quartz (silicon(IV) oxide) (P3221), Al_{Si}–F_{i} center, spin state with total moment 0 μB for defect charge 0 and 1 μB for defect charge -1 | hybrid DFT (HSE06) (remark: the same atoms are lower as another defect; a lower electronic state was found; such values missed their lab check) | E_rel (q = 0, from the q = -1 geometry) 2.83 eV | E_rel (q = -1, from the q = 0 geometry) 4.86 eV
wurtzite-type AlN with zinc substituted on 16.7% and titanium on 16.7% of the cation sites, (0001) thin film, -3% epitaxial strain, one Al32Zn8Ti8N48 SQS supercell, lowest unconstrained path found for ferroelectric switching of 48 f.u. | r²SCAN+rVV10 (remark: not checked against measurements) | polarisation switching barrier 89.6 meV per formula unit
bare MgO(100) slab, one impact of a neutral 25 eV Ar atom, incident along the normal, aimed at a point 0.1 Å from the middle of the widest gap between the top atoms, on a line that passes 1.40 Å from O at the top and 1.45 Å from Mg at the top, slab at 0 K | r²SCAN molecular dynamics (remark: not checked against measurements; one trajectory, not a mean) | polar exit angle θ_f of scattered Ar, measured from the normal 8 ° | scattering angle of reflected Ar relative to the incident direction 172 °
m-zirconium oxide, Pt_{Zr} defect, charge -1, spin 1/2, about C1 symmetry, nucleus: Pt with 6 O at 1.98 to 2.29 Å, part of the defect and with the most spin | PBEsol on HSE06 geometries (remark: transition-metal guests' couplings missed their lab check; this charge is never the stable one; the orbital term is left out, and may be large) | axial component (A_∥ − A_iso)/2 of the ¹⁹⁵Pt hyperfine tensor 242 MHz
amorphous form of Ga2O3, O atom (bonded to 3 Ga; 3.23 Å from the defect) at an O vacancy with one H 3.0 Å away (charge -1; as H on metal; the missing O was bonded to 3 Ga; the metals nearest to the vacant site are Ga at 1.0 Å, Ga at 1.8 Å, Ga at 2.5 Å, Ga at 3.0 Å and Ga at 3.2 Å) | DFT (r2SCAN) (remark: not checked against measurements; a learned potential made the glass; metals trap two of the electrons; includes a lasting rearrangement of the glass; without the cell's charged background, about 0.2 eV higher per unit of positive charge; with the core hole its sign may differ) | initial-state ΔBE(O 1s) vs. the O mean in the defect-free film -0.17 eV | defect-induced initial-state shift in the O 1s binding energy of the same atom -0.04 eV
disilicon dinitride oxide, silicon recoil atom, sinoite structure, axes c < b < a, bonded to 3 N and 1 O, 200-atom cell at 0 K, recoil about 3° off [001] and 12° from pointing at a bonded neighbour, passing 0.2 Å from the Si atom 4.8 Å ahead, single trajectory at 22.6 eV | RPBE on r²SCAN geometries (remark: not checked against measurements) | excess energy of the relaxed damaged cell over the undamaged cell 7.99 eV
amorphous gallium-zinc oxide (5:1 Ga:Zn), O atom (of a hydroxyl; neighbours Ga at 1.87 Å (which has 5 O), Ga at 1.94 Å (5 O); H at 0.994 Å; 0.99 Å from the defect) at interstitial H (charge +1; as a hydroxyl; nearest metals Ga at 2.4 Å, Ga at 2.4 Å, Ga at 2.6 Å, Zn at 2.7 Å and Zn at 3.1 Å), 1 eV line broadening, absolute energy scale set by the measured peak of ZnO | LAK with a full core hole on r²SCAN geometries (remark: such values missed their lab check; a learned potential made the glass) | onset energy of the oxygen K-edge NEXAFS spectrum at the 0.25 Mb level 534.32 eV | absorption-weighted mean photon energy ⟨E⟩ at the O K edge from 528 to 548 eV 540.12 eV | position of the 1st of 2 absorption peaks at the O K edge 536.2 eV | O K-edge absorption peak energy (2nd of 2 peaks) 539.9 eV
alpha-Al2O3 (R-3c), N on O's site next to Si on Al's site, charge +1, spin 1/2, about C1 symmetry, nucleus: O with 4 Al at 1.85 to 2.02 Å, 2.69 Å from the atom with the most spin | PBEsol on HSE06 geometries | isotropic hyperfine parameter a for ¹⁷O -7.22 MHz | anisotropic part b of the ¹⁷O hyperfine interaction (A∥ = a_iso + 2b) -7.18 MHz | eQV_zz/h at the ¹⁷O nucleus 2.24 MHz | atomic spin population (Voronoi partitioning) 0.043 electrons
fluorinated monoclinic HfO2(-111), with 18.3 F per nm², one impact of a neutral 25 eV Ar atom, incident at 55° from the normal, on a line that passes 1.61 Å from F 1.2 Å above the top and 1.79 Å from F 0.3 Å above the top, slab at 0 K | r²SCAN molecular dynamics (remark: not checked against measurements; one trajectory, not a mean) | N_broken, slab bonds still broken between remaining atoms after relaxing 1 | number of new bonds in the slab between the atoms that remain, after relaxing 0.00
aqueous cleavage of the Si-O bond of Si-OH at a bridgehead of the cage Si(OSiH2O)3SiH (a cluster model of SiO2) by OH⁻, extra explicit waters: 3, etchant: 1 M, mechanism: associative | ωB97M-V/C-PCM//B3LYP-D4 (remark: this method missed its lab check; the change with temperature is unreliable) | decadic logarithm of the Eyring–Polanyi rate per bond in s⁻¹ at 80 °C with etchant at 1 mol dm⁻³ 2.8
interstitial O near the interface of amorphous HfO2 on amorphous Al2O3, 0.9 Å into the amorphous Al2O3 from interface 2, bonded to 2 O at charge +2, bonded to 2 Al + 2 Hf at charge -2 | DFT (r2SCAN) (remark: one site in one model; shallow levels aren't counted; the defect moves or rebonds away from this site) | equilibrium charge state for E_F = E_VBM of a-HfO2 0.00 e | stable charge state at the CBM of amorphous HfO2 -2 e
Ta5N6 (P63/mcm), migration of the Zn interstitial | DFT (r2SCAN) | net Bader charge of the Zn atom in the transition state 1.25 e | local magnetic moment on Zn in the transition state 0 μ_B | relaxation volume at the saddle point 11.6 Å^3 | closest Zn-N contact in the saddle-point configuration 2.12 Å
4H-carborundum, Mg_{Si}–Ti_{Si} center, 4H polytype, charge -2, on the Si site with 4 C at 1.88 to 1.89 Å, atom: Mg with 4 C at 2.08 to 2.09 Å, part of the defect | HSE06 ΔSCF on r²SCAN geometries (remark: such values missed their lab check, which had only other elements; the frozen core may make Mg's shifts 10 to 20% too large) | Mg 2p core-level binding energy shift relative to substitutional Mg on the Si site in charge state -2 0.15 eV
IGZO (R3m), Mg_{Ga} defect, ordered cell, defect charge -1 | PBEsol (partly with r²SCAN force constants) + T-matrix (remark: not checked against measurements; the defect's scattering is probably a little low; a charged defect's resonance can depend on the cell's size; the real, disordered material conducts heat much less well) | lowest-lying phonon scattering resonance frequency, phase-shift derived, sharp or broad 2.5 THz
hydroxylated anatase TiO2(001), with 4.7 terminal OH per nm², C atom (bonded to 3 H and N; one of 8 alike) of intact adsorbed Hf(NMe2)4, coverage 0.78 per nm² | r²SCAN ΔSCF on r²SCAN+rVV10 geometries (remark: its lab check passed, but had no case like this; the real surface's full reconstruction is left out; at best metastable, as a reacted form is lower) | C 1s BE (vs. E_vac of the adsorbate-free surface, one-point calibration to experiment) 290.83 eV
a Ge dangling bond (backed by two Ge and one Si) near the interface of SiO2 on relaxed Si0.25Ge0.75(001), 0.5 Å into the Si0.25Ge0.75 from interface 2, total charge 0, reaction: Ge• + HCl → Ge-Cl + H | RPBE (remark: one path at one site in one model; the released atom ends up bonded, not free; the reactants have a lower arrangement; not checked against measurements) | energy of the final state relative to the initial state -0.89 eV
surface reaction CH3C(O)2CHC(CH2)O(ads) + O(ads) → CH3C(O)2CC(CH2)O(ads) + OH(ads) on Mo(111) | r²SCAN+rVV10//rev-vdW-DF2 (remark: the same calculation in rev-vdW-DF2 missed its lab check) | activation barrier from reactants adsorbed at infinite separation 1.68 eV
amorphous indium-gallium oxide (1:2 In:Ga), O atom (of a hydroxyl; neighbours Ga at 1.95 Å (which has 5 O), In at 2.21 Å (5 O); H at 0.985 Å; 0.98 Å from the defect) at interstitial H (charge -1; as a hydroxyl; nearest metals Ga at 2.4 Å, Ga at 2.6 Å, In at 2.6 Å, Ga at 2.7 Å and In at 3.0 Å) | DFT (r2SCAN) (remark: not checked against measurements; a learned potential made the glass; metals trap two of the electrons, and in HSE06 such forms are almost never as stable as charge +1; without the cell's charged background, about 0.2 eV higher per unit of positive charge; with the core hole its sign may differ) | initial-state ΔBE(O 1s) vs. the O mean in the defect-free film 0.28 eV | defect-induced initial-state shift in the O 1s binding energy of the same atom 0.24 eV
H_i defect in amorphous In-Si oxide, cation ratio In:Si = 5:1, averaged over sites | DD-PBE0 (remark: a learned potential made the glass; not checked against measurements; leaves out levels buried in the valence band, so may be too shallow; some of its traps are shallow in r2SCAN, and may ionise in a larger cell) | KS defect level (filled) relative to CBM, q = -1, hydroxyl configuration beside two trapped electrons -1.48 eV
Ge(100)-(2×1), with one F on each dimer atom, etch step (*Ge)2GeF2 + H2O(g) → (*Ge)GeF2(OH) + *GeH (H2O breaking the Ge-Ge back bond; once the site has reacted with 1 F2), 1.28 nm² cell | HSE06-D3(BJ)//r²SCAN+rVV10 (remark: r2SCAN+rVV10 missed its lab check on barriers) | ΔE‡ relative to the adsorbed reactants 1.59 eV | transition-state energy minus the sum of the isolated reactant energies 0.93 eV | E_a,rev 0.71 eV
cubic yttrium(III) oxide, Ni_{Y} defect, charge 0, spin 1/2, on the Y site with 6 O at a mean 2.28 Å, about Ci symmetry, nucleus: Ni with 4 O at 2.00 Å, part of the defect and with the most spin | hybrid DFT (HSE06) (remark: transition-metal guests' couplings missed their lab check; the orbital term is left out, and may be large) | ⁶¹Ni anisotropic hyperfine interaction constant b (A_∥ = a + 2b) -58.1 MHz
insertion channel of the gas-phase SiHCl + SiCl(CH3)3 reaction leading to CH3Si(CH3)2SiHCl2 | ωB97X-D3(BJ) | activation entropy at 298 K and 1 bar relative to the separated reactants on the singlet surface -169.6 J/(mol K) | ZPE contribution to ΔH‡ relative to the separated reactants on the singlet surface 7.0 kJ mol⁻¹
protonolysis reaction MoO(CH3O)2Cl2(g) + CH3OH(g) → MoO(CH3O)3Cl(g) + HCl(g) | transition-state theory with Eckart tunneling on ωB97M-V//ωB97X-D3(BJ) (remark: this method missed its lab check on rates) | decadic logarithm of the reaction rate constant in cm³ per molecule per second at 100 °C in the high-pressure limit -14.5 | decadic logarithm of the reaction rate constant in cm³ per molecule per second at 200 °C in the high-pressure limit -14.5 | decadic logarithm of the reaction rate constant in cm³ per molecule per second at 300 °C in the high-pressure limit -14.4 | decadic logarithm of the reaction rate constant in cm³ per molecule per second at 400 °C in the high-pressure limit -14.4
additional Cl atom in a-Ta50N32O18, in one cell, at the highest saddle of the easiest endless path, with nearby atoms Ta 2.32, Ta 2.43, N 2.53, N 2.54, Ta 2.68, Ta 2.78 Å away, without zero-point energy | DFT (r2SCAN) (remark: not checked against measurements; a most stable site has a host atom moved to another place, and a lower one may have been missed; for H in metallic glasses such barriers are mostly above the measured ones; a learned potential made the glass) | activation energy for diffusion 4.66 eV
amorphous gallium-zinc oxide (1:5 Ga:Zn), O atom (bonded to 2 Ga and 1 Zn; 3.52 Å from the defect) at interstitial H (charge -1; as a hydroxyl; nearest metals Zn at 2.5 Å, Zn at 2.5 Å, Zn at 2.8 Å, Zn at 2.9 Å and Ga at 3.0 Å) | LAK on r²SCAN geometries (remark: such values missed their lab check; a learned potential made the glass; metals trap two of the electrons, and in HSE06 such forms are almost never as stable as charge +1; includes a lasting rearrangement of the glass) | ¹⁷O C_Q 4.84 MHz
isolated Sb adatom on the bare TiC(100) surface | RPBE (remark: not checked against measurements) | adsorption energy relative to the free atom (negative = bound) -2.069 eV
bond-cleaving attack of HF, accompanied by HCl, on the Si–N bond of the Si3N4 cluster model Si(NH2)(OH)2-NH2 in water, 3 additional explicit water molecules, 1 M preassociated etchant, associative pathway | ωB97M-V/SMD//B3LYP-D4 (remark: this method missed its lab check) | electronic energy change on forming the reactant complex from the isolated reactants -100.7 kJ mol⁻¹ | electronic energy change from the isolated reactants to the first TS (silicon–fluorine bond formation and hydrogen transfer) -90.9 kJ mol⁻¹ | electronic energy of adduct IM1 with respect to the separated reactants -145.3 kJ mol⁻¹ | electronic energy ΔE of the second TS (transfer of 2 H) measured from the separated reactants -130.1 kJ mol⁻¹ | electronic energy of the adduct intermediate IM2 with respect to the separated reactants -134.4 kJ mol⁻¹ | E_rel of TS3 (3 H transfers, electronic energy, zero at isolated reactants) -128.5 kJ mol⁻¹
gaseous Ta(NtBu)(NEtMe)3, name: (tert-butylimido)tris(ethylmethylamido)tantalum (TBTEMT) | binary-encounter-Bethe (BEB) theory on G0W0 levels//ωB97X-D3(BJ) (remark: not checked against measurements) | total electron-impact ionization cross section at 8 eV 0.0803 Å² | total electron-impact ionization cross section at 10 eV 1.59 Å² | total electron-impact ionization cross section at 12 eV 3.59 Å² | total electron-impact ionization cross section at 15 eV 9.39 Å² | total electron-impact ionization cross section at 20 eV 21.9 Å² | total electron-impact ionization cross section at 30 eV 39.4 Å²
otherwise H-covered Si(110), reaction BH3(g) → BH2* + H* (dissociative adsorption) at two bonded surface atoms (bare Si and bare Si), 1.25 nm² cell | HSE06-D3(BJ)//r²SCAN+rVV10 with a ωB97M-V cluster correction (remark: r2SCAN+rVV10 missed its lab check on barriers; a higher saddle may lie on the way; the saddle covers only a later part of the step; the saddle covers only part of the step) | E_a,rev 0.37 eV
(10-10) face of AlN, otherwise bare, reaction B(C2H5)3(g) + NH2* → NH(B(C2H5)2)* + C2H6(g) (exchange with a surface group; the two bonds swap partners) at a surface Al atom, H on an adjacent N atom, 1.23 nm² surface cell | transition-state theory on rev-vdW-DF2//r²SCAN+rVV10 (remark: not checked against measurements) | common logarithm of the rate coefficient in s⁻¹ for reaction from the adsorbed state at T = 1100 °C 7.4 | common logarithm of the rate coefficient in s⁻¹ for reaction from the adsorbed state at T = 1350 °C 8.4 | common logarithm of the rate coefficient in s⁻¹ for reaction from the adsorbed state at T = 1600 °C 9.2
the gas-phase addition MoO2Cl2 + HF → MoO(OH)Cl2F | transition-state theory with Eckart tunneling on ωB97M-V//ωB97X-D3(BJ) (remark: not checked against measurements; may be far slower at low pressure) | decadic logarithm of the reaction rate constant in cm³ per molecule per second at 100 °C in the high-pressure limit -21.6 | decadic logarithm of the reaction rate constant in cm³ per molecule per second at 200 °C in the high-pressure limit -19.9 | decadic logarithm of the reaction rate constant in cm³ per molecule per second at 300 °C in the high-pressure limit -18.7 | decadic logarithm of the reaction rate constant in cm³ per molecule per second at 400 °C in the high-pressure limit -17.9
CH4* → CH3* + H* over Rh(211) with a CH3 precoverage of 7.5 per nm², A = 1.07 nm² | RPBE//rev-vdW-DF2 (remark: not checked against measurements) | reaction energy with each species adsorbed separately 1.77 eV